Simulation summary

## the reaction CH3CH(CH3)CH2C(CH3)CH3* → CH3CH(CH3)CHC(CH3)CH3* + H* on Ru(10-15)
harmonic transition-state theory on r²SCAN+rVV10//rev-vdW-DF2 results
remark: the same calculation in rev-vdW-DF2 missed its lab check on barriers
log10(kf/s⁻¹) at 200 °C: 12.9
log10(kf/s⁻¹) at 300 °C: 13.1
log10(kf/s⁻¹) at 400 °C: 13.1
log10 of the reverse rate constant in s⁻¹ at 300 °C, per site at unit coverages: 5.6

## H-transfer step from adsorbed CH3NH2 to the Mo(110) surface, CH3NH2* → CH2NH2* + H*
harmonic transition-state theory on r²SCAN+rVV10//rev-vdW-DF2 results
remark: the same calculation in rev-vdW-DF2 missed its lab check on barriers
log10(kf/s⁻¹) at 200 °C: 6.0
log10(kf/s⁻¹) at 300 °C: 7.1
log10(kf/s⁻¹) at 400 °C: 7.8
log10 of the reverse rate constant in s⁻¹ at 300 °C, per site at unit coverages: 0.8
log10 γ at 300 °C, γ = reaction probability per gas-surface collision: 0.0

## RhCl(PF3)2* + Si* → Rh(PF3)2* + SiCl* on Rh(211)
harmonic transition-state theory on rev-vdW-DF2 results
remark: this method missed its lab check on barriers; a bond is so stretched that an adsorbate may be little more than its pieces; the barrier may be far too high, as the path may not begin at the reactant's lowest pose; only an estimate, as no saddle converged; further bonds break past the saddle
base-10 logarithm of the per-site forward rate constant in s⁻¹ at 200 °C and unit coverages: -0.3
base-10 logarithm of the per-site forward rate constant in s⁻¹ at 300 °C and unit coverages: 2.0
base-10 logarithm of the per-site forward rate constant in s⁻¹ at 400 °C and unit coverages: 3.5

## H-transfer step from adsorbed CH3CH(CH3)OH to the Ir(111) surface, CH3CH(CH3)OH* → CH3CH(CH3)O* + H*
harmonic transition-state theory on optB88-vdW//rev-vdW-DF2 results
remark: the same calculation in rev-vdW-DF2 missed its lab check on barriers
log10(kf/s⁻¹) at 200 °C: 6.6
log10(kf/s⁻¹) at 300 °C: 7.6
log10(kf/s⁻¹) at 400 °C: 8.3
log10 of the reverse rate constant in s⁻¹ at 300 °C, per site at unit coverages: 7.3
log10 γ at 300 °C, γ = reaction probability per gas-surface collision: -1.6

## elementary step Al(C2H5)3Br* → Al(C2H5)2Br* + C2H5* on Al-terminated γ-phase TiAl(110)
harmonic transition-state theory on r²SCAN+rVV10//rev-vdW-DF2 results
remark: the same calculation in rev-vdW-DF2 missed its lab check on barriers; only an estimate, as no saddle converged; the slab's lower magnetic state isn't used; further bonds break past the saddle
log10(kf/s⁻¹) at 200 °C: 7.2
log10(kf/s⁻¹) at 300 °C: 8.2
log10(kf/s⁻¹) at 400 °C: 8.9
log10 of the reverse rate constant in s⁻¹ at 300 °C, per site at unit coverages: 3.6

## the reaction SiHF* → SiH* + F* on Si/Ti-terminated C54-TiSi2(131) (axes a < b < c)
harmonic transition-state theory on rev-vdW-DF2 results
remark: this method missed its lab check on barriers; the saddle is mainly another motion than the bond's breaking
log10(kf/s⁻¹) at 200 °C: 10.7
log10(kf/s⁻¹) at 300 °C: 11.1
log10(kf/s⁻¹) at 400 °C: 11.3
log10 of the reverse rate constant in s⁻¹ at 300 °C, per site at unit coverages: 4.7